Computed values

Calculations on V6IrSi (Pm-3) with revTPSS yield a density of 8.39 g/cm3 and a Fermi-level density of states of 1.09 per eV per atom.

Calculations on NiInGe (Cmce) with r2SCAN meta-GGA yield a density of 8.05 g/cm3, an energy above the convex hull of competing phases of 36 meV per atom, a crystal binding energy relative to isolated atoms of 3.80 eV/atom and a Fermi-level density of states of 0.33 per eV per atom.

Calculations on B2O2S (P-1) with r2SCAN+rVV10 yield a density of 2.03 g/cm3, an energy above the convex hull of competing phases of 34 meV per atom and a crystal binding energy relative to isolated atoms of 6.12 eV/atom.

With r2SCAN meta-GGA, we obtain for Tb4CoCd (F-43m) a density of 8.92 g/cm3, an energy above the convex hull of competing phases of -31 meV per atom and a Fermi-level density of states of 0.67 per eV per atom.

Calculations on AlGe2N3 (Pmn2_1) with r2SCAN+rVV10 yield a density of 4.68 g/cm3, an energy above the convex hull of competing phases of 125 meV per atom and a crystal binding energy relative to isolated atoms of 4.94 eV/atom.

With r2SCAN+U, we obtain for Ni2In4O9 (Cmcm) a density of 6.73 g/cm3 and an energy above the convex hull of competing phases of 123 meV per atom.

With r2SCAN+U, we obtain for Gd2VO5 (Pna21) a density of 6.98 g/cm3 and an energy above the convex hull of competing phases of 68 meV per atom.

Calculations on MgZr(BO3)2 (P312) with r2SCAN meta-GGA yield a density of 3.84 g/cm3, an energy above the convex hull of competing phases of 56 meV per atom and a crystal binding energy relative to isolated atoms of 6.68 eV/atom.

With r2SCAN meta-GGA, we obtain for Al4Ge3 (Imm2) a density of 3.58 g/cm3, an energy above the convex hull of competing phases of 48 meV per atom, a crystal binding energy relative to isolated atoms of 3.67 eV/atom and a Fermi-level density of states of 0.14 per eV per atom.

With r2SCAN meta-GGA, we obtain for Ba2GeO3 (P6_3) a density of 5.62 g/cm3, an energy above the convex hull of competing phases of 113 meV per atom and a crystal binding energy relative to isolated atoms of 5.16 eV/atom.

With r2SCAN+rVV10, we obtain for Sc2Sn3N4 (Pmm2) a density of 4.24 g/cm3, an energy above the convex hull of competing phases of 75 meV per atom, a crystal binding energy relative to isolated atoms of 5.16 eV/atom and a Fermi-level density of states of 0.09 per eV per atom.

Calculations on MnFeSbO6 (Pmn21) with r2SCAN+U yield a density of 5.76 g/cm3 and an energy above the convex hull of competing phases of 32 meV per atom.

Calculations on Lu3CuO5 (P31m) with r2SCAN meta-GGA yield a density of 8.58 g/cm3, an energy above the convex hull of competing phases of 94 meV per atom and a crystal binding energy relative to isolated atoms of 6.66 eV/atom.

Calculations on BaNi2Al (P6/mmm) with r2SCAN meta-GGA yield a density of 5.08 g/cm3, an energy above the convex hull of competing phases of 388 meV per atom, a crystal binding energy relative to isolated atoms of 3.73 eV/atom and a Fermi-level density of states of 0.78 per eV per atom.

With r2SCAN meta-GGA, we obtain for KCo3Os4O12 (Im-3) a density of 9.28 g/cm3, an energy above the convex hull of competing phases of 120 meV per atom, a crystal binding energy relative to isolated atoms of 5.21 eV/atom and a Fermi-level density of states of 0.21 per eV per atom.

Calculations on Sn3S4 (C2/m) with r2SCAN+rVV10 yield a density of 4.75 g/cm3, an energy above the convex hull of competing phases of 90 meV per atom and a crystal binding energy relative to isolated atoms of 3.68 eV/atom.

With r2SCAN+U+rVV10, we obtain for Bi2FeO5 (Cmc2_1) a density of 8.22 g/cm3 and an energy above the convex hull of competing phases of 124 meV per atom.

With r2SCAN+U, we obtain for ScCrO4 (I4_1/amd) a density of 3.84 g/cm3 and an energy above the convex hull of competing phases of 59 meV per atom.

Calculations on BaMgSn2Se6 (Pnma) (no spin) with r2SCAN meta-GGA yield a density of 5.26 g/cm3 and a crystal binding energy relative to isolated atoms of 3.55 eV/atom.

With r2SCAN+U, we obtain for Cu3NiO5 (P-1) a density of 5.73 g/cm3 and an energy above the convex hull of competing phases of 33 meV per atom.

With r2SCAN meta-GGA, we obtain for Mg2Ge2O4(O2) (Pmma) a density of 3.49 g/cm3, an energy above the convex hull of competing phases of 627 meV per atom and a crystal binding energy relative to isolated atoms of 4.55 eV/atom. In experiments on Mg2Ge2O4(O2) (ilmenite, R-3), the density is 4.97 g/cm³.

With r2SCAN meta-GGA, we obtain for Bi2SnS5 (P2_1/m) a density of 5.11 g/cm3, an energy above the convex hull of competing phases of 28 meV per atom and a crystal binding energy relative to isolated atoms of 3.25 eV/atom.

Calculations on V2S3 (C2/c) with r2SCAN meta-GGA yield a density of 3.83 g/cm3, an energy above the convex hull of competing phases of 27 meV per atom, a crystal binding energy relative to isolated atoms of 4.84 eV/atom and a Fermi-level density of states of 0.39 per eV per atom. Experiment gives V2S3 (phase not stated) a density of 4.72 g/cm³ (294 K).

Calculations on Sr3VSb3 (Pnma) with r2SCAN meta-GGA yield a density of 4.76 g/cm3, an energy above the convex hull of competing phases of 87 meV per atom, a crystal binding energy relative to isolated atoms of 3.48 eV/atom and a Fermi-level density of states of 0.35 per eV per atom.

Calculations on Cu4FeGa3Rh2O11 (P3m1) with r2SCAN+U yield a density of 6.33 g/cm3 and an energy above the convex hull of competing phases of 37 meV per atom.

With HSE06+D3, we obtain for NdFeTe3 (P4/nmm) a density of 7.06 g/cm3.

Calculations on HfSn2O6 (Pnnm) with r2SCAN+rVV10 yield a density of 7.76 g/cm3, an energy above the convex hull of competing phases of 21 meV per atom and a crystal binding energy relative to isolated atoms of 5.98 eV/atom.

With r2SCAN meta-GGA, we obtain for GaRhF6 (P2_1/c) a density of 5.13 g/cm3, an energy above the convex hull of competing phases of 4 meV per atom and a crystal binding energy relative to isolated atoms of 4.05 eV/atom.

With r2SCAN+U, we obtain for ScTaO3 (C2) (no spin) a density of 7.94 g/cm3.

With r2SCAN0, we obtain for KNdP4O12 (P2_1) a density of 3.38 g/cm3 and an energy above the convex hull of competing phases of -11 meV per atom. Measurements on it find a density of 3.38 g/cm³ (monoclinic, from lattice constants).

Calculations on Y4Ge (P2_1/c) with r2SCAN meta-GGA yield a density of 4.78 g/cm3, an energy above the convex hull of competing phases of 45 meV per atom, a crystal binding energy relative to isolated atoms of 4.52 eV/atom and a Fermi-level density of states of 0.59 per eV per atom.

With DFT (PBEsol), we obtain for Sc4Ni2C (Fd-3m) a density of 4.68 g/cm3, an energy above the convex hull of competing phases of 64 meV per atom and a Fermi-level density of states of 0.90 per eV per atom.